Q: What does PBEsol ΔSCF on r2SCAN+rVV10 geometries give for a surface O atom (bonded to Si, and to Al of the adsorbate; 0.3 Å below the adsorbate-free surface's top heavy atom) beside the adsorbed product of the step O-AlMe(OiPr)* + O3 → O-AlMe(OCMe2-OOOH)* (earlier: AlMe2(OiPr) monomer binds at O-H and loses Me as CH4) on low-cristobalite SiO2 (101) facet terminated by single silanols at 4.9/nm² (at a coverage of 0.61/nm²) (remark: its lab check passed, but had no case like this; the product may have lower forms)?
A: The O 1s core-electron binding energy (CEBE) from the adsorbate-free substrate's vacuum level on a scale anchored to one measured line is 536.74 eV and the binding energy offset of the oxygen 1s photoemission peak from the substrate's own peak is -1.20 eV.

Q: What does HSE06 ΔSCF on r2SCAN+rVV10 geometries give for an O atom (bonded to O and Al of the surface) of adsorbed atomic O on bare (0001) surface of α-Al2O3 (at a coverage of 0.73/nm²) (remark: less sure, as electrons probably drifted into a level that the hole pulls down)?
A: The O 1s core-electron binding energy (CEBE) from the adsorbate-free substrate's vacuum level on a scale anchored to one measured line is 536.92 eV and the binding energy offset of the oxygen 1s photoemission peak from the substrate's own peak is 1.69 eV.

Q: What does r2SCAN ΔSCF on r2SCAN+rVV10 geometries give for a surface O atom (bonded to 3 Ir, and to Si of the adsorbate; 0.2 Å above the adsorbate-free surface's top heavy atom) beside intact adsorbed SiH2I2 on Ir(111)-(2×2)-O (θ = 1/4, fcc sites) (at a coverage of 0.98/nm²) (remark: its lab check passed, but had no case like this; at best metastable, as a reacted form is lower)?
A: The O 1s core-level binding energy relative to E_F (calibrated against one experimental peak) is 530.57 eV.

Task: estimate the PBEsol ΔSCF on r2SCAN+rVV10 geometries result for an O atom (bonded to Mo) of intact adsorbed MoO2Cl2 on bare amorphous InGaZnO4 (coverage 0.86 per nm²) (remark: its lab check passed, but had no case like this; one small patch, and a learned potential made the glass; partly dissociated, with a bond stretched by over 18%; at best metastable, as a reacted form is lower; less sure, as electrons probably drifted into a level that the hole pulls down).
Answer: O 1s core-electron binding energy (CEBE) from the adsorbate-free substrate's vacuum level on a scale anchored to one measured line 537.22 eV and binding energy offset of the oxygen 1s photoemission peak from the substrate's own peak 1.13 eV

Task: estimate the r2SCAN ΔSCF on r2SCAN+rVV10 geometries result for an O atom (in C4H10AlO; bonded to C and Al) of the adsorbed product of the step Si-H* + AlMe2(OiPr) → Si-AlMe(OiPr)* + CH4 on Si(100)-(2×1), with one H on each dimer atom (coverage 0.85 per nm²) (remark: its lab check passed, but had no case like this; the product may have lower forms).
Answer: O 1s core-electron binding energy (CEBE) from the adsorbate-free substrate's vacuum level on a scale anchored to one measured line 535.78 eV

Task: estimate the PBEsol ΔSCF on r2SCAN+rVV10 geometries result for an O atom (in CHO2; bonded to C, and to Ru of the surface) of reacted HCOOH (split into CHO2 (on Ru) and H (on Ru)) on adsorbate-free Ru(0001) (at a coverage of 0.99/nm²) (remark: other products may be lower).
Answer: O 1s core-level binding energy relative to E_F (calibrated against one experimental peak) 531.19 eV

Task: estimate the r2SCAN ΔSCF on r2SCAN+rVV10 geometries result for a surface O atom (bonded to 3 Hf; 4.7 Å below the adsorbate-free surface's top heavy atom; one of 3 alike) beside intact adsorbed SiMe3Cl on F-terminated m-HfO2(-111) (18.3 F nm⁻²) (at a coverage of 0.76/nm²) (remark: its lab check passed, but had no case like this; the surface is metastable, as it has a lower form; a bond of the surface opens).
Answer: O 1s core-electron binding energy (CEBE) from the adsorbate-free substrate's vacuum level on a scale anchored to one measured line 537.36 eV, binding energy offset of the oxygen 1s photoemission peak from the substrate's own peak -0.48 eV, O 1s initial-state shift vs. the substrate line -0.38 eV and final-state component of the O 1s CLS (referenced to the substrate line) -0.10 eV

Q: What does r2SCAN ΔSCF on r2SCAN+rVV10 geometries give for an O atom (bonded to C and Si, and to Si of the surface; one of 3 alike) of intact adsorbed Si(OEt)4 on clean CoSi2(111) with the surface stacking sequence Si/Co/Si (at a coverage of 0.91/nm²) (remark: its lab check passed, but had no case like this)?
A: The O 1s core-level binding energy relative to E_F (calibrated against one experimental peak) is 532.67 eV.

Task: estimate the PBEsol ΔSCF on r2SCAN+rVV10 geometries result for ZrO2(001) (monoclinic, fluorinated, bridging F: 7.5 nm⁻²) (remark: its lab check passed, but had no case like this).
Answer: O 1s binding energy (interior line, about 5 Å deep, referenced to the vacuum level, calibrated to one measured line) 536.22 eV

Task: estimate the r2SCAN ΔSCF on r2SCAN+rVV10 geometries result for an O atom (bonded to C; one of 2 alike) of intact adsorbed Cr(CO)6 on clean (110) surface of RuAl (at a coverage of 1.00/nm²) (remark: its lab check passed, but had no case like this; at best metastable, as a reacted form is lower; a charge-transfer final state, so the main line may lie higher).
Answer: O 1s core-level binding energy relative to E_F (calibrated against one experimental peak) 532.00 eV

Task: estimate the RPBE ΔSCF on r2SCAN+rVV10 geometries result for a surface O atom (bonded to 3 Mo, and to Ru of the adsorbate; 0.1 Å above the adsorbate-free surface's top heavy atom; one of 2 alike) beside intact adsorbed (benzene)(1,3-cyclohexadiene)ruthenium on Mo(110) with one threefold-site O atom per two top-layer Mo atoms (2×1 periodicity) (at a coverage of 0.89/nm²) (remark: its lab check passed, but had no case like this; partly dissociated, with a bond stretched by over 18%; at best metastable, as a reacted form is lower).
Answer: O 1s core-level binding energy relative to E_F (calibrated against one experimental peak) 530.51 eV